Computed values

Mg impurity at the bcc-Mo Σ11(113)[1-10] STGB (substituted for the most compressed Mo atom, one solute atom per 0.99 nm² of grain boundary) was studied in r²SCAN (remark: this method missed its lab check), where its ΔE_seg (bulk Mo substitutional reference, negative = exothermic segregation) equals 0.10 eV.